compound; space group; system; method; remark; result
solid Ti(C11H21Si2)(C5H4SiMe3)Cl2 (C11H21Si2 has SMILES C[Si](C)(C)c1cc[c-]([Si](C)(C)C)c1, C5H4SiMe3 has SMILES C[Si](C)(C)c1cc[cH-]c1); -; molecular crystal, space group P21/c, 4 formula units per primitive cell; r2SCAN-D4//rev-vdW-DF2; the same calculation in rev-vdW-DF2 missed its lab check on differences between like compounds; "E_sub (no ZPE or thermal corrections) 133.6 kJ/mol; enthalpy of sublimation at 298 K, estimated as the static sublimation energy minus 2RT 128.6 kJ/mol; D4 dispersion contribution to the static sublimation energy 89.2 kJ/mol"
a shorted capacitor of wurtzite AlN (0001) between SrO-ended SrVO3(001) electrodes; -; 8 cation planes thick, cubic perovskite SrVO3 strained to fit the film, single domain; spin-polarized r2SCAN+rVV10 on geometries relaxed without spin; "the same calculation in r2SCAN+rVV10 missed its lab check; an electrode reconstructed; an interface reacted; sensitive to spin; a band edge is near the Fermi level in r2SCAN+rVV10, so carriers may spill into the film; includes any change in the interface's bonding"; ferroelectric modulation of the electron barrier height (polarisation away from minus towards the electrode) 4.62 eV
the transition state of the gas-phase oxidative addition Ir(acac)(cod) + NH3 → IrH(acac)(NH2)(cod); -; "singlet path; acac: acetylacetonate, cod: 1,5-cyclooctadiene"; ωB97X-D3(BJ); -; "breaking N–H bond length 1.50 angstrom; MBO(N–H) for the breaking bond 0.37; r_Ir–N (forming bond) 2.08 angstrom; Mayer bond order of the developing iridium–nitrogen bond 0.63; r_Ir–H (forming bond) 1.62 angstrom; Mayer bond order of the developing iridium–hydrogen bond 0.59"
reactant complex of the gas-phase oxidative addition Ir(acac)(CO) + CH3CH2I → Ir(C2H5)(acac)I(CO); -; "singlet; acac: acetylacetonate"; ωB97X-D3(BJ); -; "S − S(separated reactants) at 298 K and 1 bar -169.7 J/(mol K); sum of Hirshfeld charges on the atoms of the first reactant -0.27 e"
dissociative ionization of gaseous CFI into CF + I⁺ + 2 e⁻ by electron impact; -; -; CCSD(T)//ωB97X-D3(BJ); -; thermodynamic threshold energy at 0 K 12.16 eV
the aqueous cleavage of the Si-O bond of Si(OSiH3)2(CH3)-OSiH3 (a cluster model of a low-k organosilicate) by water (helped by NH4⁺); -; 3 further explicit waters, etchant at 1 mol/L, associative path; r2SCAN-D4/SMD//B3LYP-D4; this method missed its lab check; "Gibbs free energy barrier at 25 °C (largest rise from the reactants or any preceding minimum) 104.5 kJ/mol; base-10 logarithm of the per-bond Eyring rate in s⁻¹ at 25 °C and an etchant concentration of 1 mol L⁻¹ -5.5"
pristine anatase TiO2(101); -; ordered monolayer of the thiol C11H24S (R-SH → RS* + H*, R = undecyl, H* on a surface anion), 2.58 molecules per nm², 1 per cell; rev-vdW-DF2; protons moved, so the layer isn't quite the equation's product; "total number of gauche linkages in the tails 0 per cell; average number of bonds anchoring the adsorbate to the surface 1 per molecule; adsorbate–substrate bond distance r(S–Ti) 2.74 angstrom"
perovskite-phase YScO3; -; stress-free, space group Pnma, pseudocubic axes a ≤ b ≤ c, single domain at 0 K and fixed strain; GGA-PBEsol; -; "static dielectric constant ε0 in the a direction 23.9; static dielectric constant along b 23.9; static εr along c 34.3"
H_fcc/Ru(0001) at θ_H = 1; -; Hf atom (bonded to 4 N, and to 2 Ru of the surface) of intact adsorbed Hf(NMe2)4, coverage 0.99 per nm²; RPBE ΔSCF on r2SCAN+rVV10 geometries; "not checked against measurements; partly dissociated, with a bond stretched by over 18%; a bond of the surface opens; less sure for a transition metal in a compound"; core-level Hf 4f7/2 binding-energy shift (relative to Hf bonded to 4 N in gaseous Hf(NMe2)4, after adding the adsorbate-free surface's work function) 0.18 eV
rutile GeO2; P42/mnm; S on O's site; DD-RSH-CAM; -; "highest stable defect charge state 2 e; lower end of the stable charge-state range 0.00 e"
gas-phase reaction Sc(OiPr)3 → Sc(OH)(OiPr)2 + propene; -; -; PBE0-D3(BJ); -; "absolute wavenumber of the transition state's imaginary normal mode 1977 cm^-1; length of the C-H bond being cleaved at the first-order saddle point 1.412 angstrom; length of the O-C bond being cleaved at the first-order saddle point 1.859 angstrom; dTS(O-H), forming bond 1.236 angstrom"
a Si dangling bond (backed by three C) near the interface of SiO2 on 4H-SiC(11-20); -; 0.8 Å into the 4H-SiC from interface 2, total charge +1, reaction: Si-H + H in a bond of the channel → bare Si + H2; r²SCAN; "one path at one site in one model; an end point may not be fully relaxed; the path dips below its start; the same calculation in HSE06 missed its lab check"; energy change of the reaction (products minus reactants) -0.40 eV
zinc-blende Si0.5Ge0.5; -; interstitial hydrogen atom next to an interstitial oxygen atom, an ordered alloy, in its lowest form at each charge; HSE; not checked against measurements; "lowest principal value of the defect elastic dipole, q = -1, Fermi energy at the valence-band maximum (expansion positive) 1.2 eV; intermediate principal value of the force dipole tensor (elastic dipole, positive for dilation of the crystal) in the -1 charge state, EF at the valence band top 2.4 eV; P_max(q = -1, EF = E_VBM), largest eigenvalue of the elastic dipole tensor (positive = expansion) 14.8 eV"
gas-phase ion-pair formation e⁻ + AlH2(OSiMe3) → AlH2⁺ + OSiMe3⁻ + e⁻; -; -; ωB97M-V//ωB97X-D3(BJ); not checked against measurements; thermodynamic threshold energy at 0 K 9.90 eV
amorphous In-Ga-Zn oxide (In:Ga:Zn = 4:1:1); -; "In atom (bonded to 5 O; to 6 O without the defect; 2.54 Å from the defect) at an O vacancy (charge +2; the missing O was bonded to 4 In; nearest metals In at 2.3 Å, In at 2.3 Å, In at 2.5 Å, In at 2.6 Å and Ga at 3.7 Å)"; r²SCAN; "such values missed their lab check, which had only other elements; a learned potential made the glass"; "¹¹⁵In nuclear quadrupole coupling constant (C_Q) 106 MHz; quadrupolar asymmetry parameter ηQ 0.26"
gas-phase reaction Hf(MeCp)2(CH3)2 + Si(NH2)4 → Hf(NHSi(NH2)3)(MeCp)(CH3)2 + MeCpH; -; "second reactant: a molecular model of an amino group; surface modeled: silicon nitride; MeCpH: 1-methylcyclopentadiene"; ωB97M-V//ωB97X-D3(BJ); another of the model's groups binds in the highest saddle, which may lie too low; "Eckart κ(T) for the highest transition state at T = 100 °C 5.8; Eckart κ(T) for the highest transition state at T = 200 °C 2.7; Eckart κ(T) for the highest transition state at T = 300 °C 1.9; Eckart κ(T) for the highest transition state at T = 400 °C 1.6"